Simulation summary

Formula & Space group & Case & Functional & Lowest optical phonon frequency at Γ (imaginary shown as negative) [cm⁻¹] \\
\hline
CdHgSe2 & P3m1, No. 156 & under 1 GPa pressure & Stillinger-Weber (force field) & 59.07 \\